[SCAN+rVV10] AuNiPd2 in No. 166: density of states within about 0.2 eV of the Fermi level = 0.450 states/eV per atom, mean Fermi velocity = 6.544 10⁵ m/s, spin polarisation near the Fermi level = -34.24 %, largest spin moment on one atom = 1.237 μB
[DFT (PBEsol)] TiB in Pnma, (110) surface, 8.1 Å film: density of states within about 0.2 eV of the Fermi level = 0.607 states/eV per atom
[HSE06 hybrid DFT] Ag2Al in No. 15, (100)-oriented surface, 14.2 Å thick film: density of states within about 0.2 eV of the Fermi level = 0.254 states/eV per atom
[r2SCAN meta-GGA] Co5Fe in No. 65, (010)-oriented surface, 15.8 Å thick film: density of states within about 0.2 eV of the Fermi level = 0.658 states/eV per atom, largest spin moment on one atom = 2.933 μB
[HISS] ordered LaGa0.8Al0.2 in No. 123: density of states within about 0.2 eV of the Fermi level = 0.306 states/eV per atom
[r2SCAN meta-GGA] YZrB4 in P6/mmm: density of states within about 0.2 eV of the Fermi level = 0.223 states/eV per atom
[DFT (PBEsol)] CrNTi in No. 129, (100)-oriented surface, 5.9 Å thick film: density of states within about 0.2 eV of the Fermi level = 0.737 states/eV per atom, spin polarisation near the Fermi level = 18.08 %, largest spin moment on one atom = 1.242 μB
[r2SCAN meta-GGA] CuHfZn in No. 187, (11-20)-oriented surface, 10.7 Å thick film: density of states within about 0.2 eV of the Fermi level = 0.748 states/eV per atom
[vdW-DF2] CoMoNi2Si5 in No. 119, (100)-oriented surface, 5.6 Å thick film: density of states within about 0.2 eV of the Fermi level = 0.751 states/eV per atom
[N12] VNi5 in C2/m, (110) surface, 12.5 Å film: density of states within about 0.2 eV of the Fermi level = 1.031 states/eV per atom
[DFT (PBEsol)] ordered Hf0.5Ti0.5SeTe in No. 8, two-dimensional (2D) nanosheet, 2L: density of states within about 0.2 eV of the Fermi level = 0.246 states/eV per atom
[HSE06 hybrid DFT] Ag2InZr in No. 225, (110)-oriented surface, 4.7 Å thick film: density of states within about 0.2 eV of the Fermi level = 0.597 states/eV per atom
[HISS] O2Sc4Sn3Y2 in No. 139, (101)-oriented surface, 4.3 Å thick film: density of states within about 0.2 eV of the Fermi level = 0.837 states/eV per atom
[HSE06 hybrid DFT] GaRh3 in No. 221, (111)-oriented surface, 8.8 Å thick film: density of states within about 0.2 eV of the Fermi level = 0.619 states/eV per atom
[DFT (PBEsol)] Ta2V2CN3 in P3m1, (11-20) surface, 4.7 Å film: density of states within about 0.2 eV of the Fermi level = 0.510 states/eV per atom
[r2SCAN+SOC] Si2U in No. 141, (100)-oriented surface, 5.8 Å thick film: density of states within about 0.2 eV of the Fermi level = 2.584 states/eV per atom